Simulation summary

| crystal | symmetry | system | theory | remark | result |
|---|---|---|---|---|---|
| trigonal AlIn2NSb2 | P3m1 | V_Al (q = 0) center, 24 atoms per supercell | PBEsol | - | D(E) averaged from about 0.4 eV below to about 0.4 eV above E_F 0.329 states/eV per atom |
| rhombohedral BAlP2 | R3m | (11-20)-oriented surface, 7.0 Å thick | PBEsol | - | E_vac − E_CBM 4.7 eV |
| trigonal ordered SnS0.25Se1.75 | P3m1 | I_Se center (site 5 of 7), site fraction 1/21 | PBE+D3(BJ) | - | calculated E_gap (HOMO-LUMO) 0.000 eV |
| lonsdaleite (C) | - | (10-10)-oriented surface, H-passivated thin film, t = 4.3 Å | r2SCAN+D4 | - | E_vac − E_CBM 0.7 eV |
| Cd4Hg2S3Se3 | P3m1 | neutral Li interstitial, 36-atom cell, from the pure elements | SevenNet-l3i5+D3(BJ) (machine-learned potential) | - | formation energy E_f -1.4 eV |
| orthorhombic ordered InP0.5As0.5 | C222 | Si_As center, biaxially strained by +1% in the (110) plane ({100} in cubic notation), substituted fraction 1/8 | PBE+D3 | doubtful | ΔE_sub 1.6 eV |
| triclinic ordered SnSSe0.5Te0.5 | P1 | P_S center (site 4 of 4), site fraction 1/8 | r2SCAN+D3(BJ) | - | ΔE_sub 1.9 eV |
| orthorhombic ordered Sn0.5Si0.5O2 | C2221 | - | PBE | - | unit-cell parameter a 7.430 Å; length of lattice vector b 7.444 Å; unit-cell edge length c 7.571 Å |